Simulation summary

Formula & Symmetry & Theory & Result \\
\hline
HfMnAs$_2$ & P$\bar{3}$m1 & r²SCAN & m(Mn) 4.02 Bohr magnetons \\
PuOBr & P4/nmm & r2SCAN+U & m(Pu) 4.34 Bohr magnetons; m(O) -0.04 Bohr magnetons \\
KAm(SO4)2 & P-1 & r²SCAN & m(Am) 5.53 Bohr magnetons \\
Ba$_4$Ir & Fdd2 & r²SCAN & m(Ir) 0.03 Bohr magnetons \\